* Si5Ge2C (space group P-42m): PBEsol density of states N(E) averaged over approximately E_F ± 0.4 eV 0.106 states/eV per atom, Hill-averaged shear modulus G_H 65.99 GPa, VRH-averaged elastic modulus E 163.3 GPa, energy of mixing ΔE_mix (reference states: Si5Ge3 and Si5C3, both in space group P-43m) 129.6 meV/atom, Poisson's ratio from the Hill-averaged bulk and shear moduli 0.237, calculated Vickers hardness (empirical relation) 9.965 GPa
* FeNiB2 (space group Pmn2_1, No. 31): LDA density of states N(E) averaged over approximately E_F ± 0.4 eV 0.484 states/eV per atom
* TaMoS4 (space group P-6m2, No. 187), Te dopant on a S site (next to 3 Ta), 1/16 substitution: optB86b-vdW density of states N(E) averaged over approximately E_F ± 0.4 eV 0.322 states/eV per atom
* TaMoSe3Te (space group P3m1, No. 156), Sc dopant on a Mo site, 1/4 substitution: r2SCAN (remark: doubtful) density of states N(E) averaged over approximately E_F ± 0.4 eV 0.648 states/eV per atom
* C40 NbSi2 (space group P6222): WC density of states N(E) averaged over approximately E_F ± 0.4 eV 0.323 states/eV per atom
* Ni2Ge (space group Pnma): PBEsol density of states N(E) averaged over approximately E_F ± 0.4 eV 0.495 states/eV per atom
* La3ScGe3 (space group P-6m2, No. 187), Zr dopant on a Sc site, 1/4 substitution: PBE density of states N(E) averaged over approximately E_F ± 0.4 eV 0.722 states/eV per atom
* LiLaSnP2 (space group Pmmm), Hf substituting for La, 25% Hf: revPBE density of states N(E) averaged over approximately E_F ± 0.4 eV 0.348 states/eV per atom
* WTaC2 (space group P-6, No. 174): PBEsol density of states N(E) averaged over approximately E_F ± 0.4 eV 0.349 states/eV per atom
* Co2Ni2Cu3Pd (space group Pmm2, No. 25): PBEsol density of states N(E) averaged over approximately E_F ± 0.4 eV 1.020 states/eV per atom, DOS spin polarization near E_F -55.36 %, largest atomic spin magnetic moment 1.718 μB
* CuCrSe2 (space group R3m), Co substituting for Cu, 14.3% Co: PBEsol density of states N(E) averaged over approximately E_F ± 0.4 eV 0.362 states/eV per atom, DOS spin polarization near E_F 18.13 %, total magnetization of the cell 22.43 μB, largest atomic spin magnetic moment 2.961 μB
* FeSi-type ZrSb, (0 0 1) surface plane, film thickness 11.2 Å: BLYP density of states N(E) averaged over approximately E_F ± 0.4 eV 0.599 states/eV per atom
* rock-salt TiC (space group Fm-3m): AM05 density of states N(E) averaged over approximately E_F ± 0.4 eV 0.155 states/eV per atom
* Th3Al2 (space group P4/mbm, No. 127), Y dopant on a Th site (14-fold site), 1/18 substitution: r2SCAN (remark: doubtful: the cells may differ in a second way, such as a distortion that only some of them made, so their differences needn't come from the stated change) density of states N(E) averaged over approximately E_F ± 0.4 eV 1.133 states/eV per atom
* Hf2ZrCN2 (space group P3m1): PBEsol density of states N(E) averaged over approximately E_F ± 0.4 eV 0.277 states/eV per atom
* Ta3W4Mo (space group Pmm2, No. 25), Nb dopant on a Ta site (12-fold site), x_Nb = 16.7%: PBE density of states N(E) averaged over approximately E_F ± 0.4 eV 0.766 states/eV per atom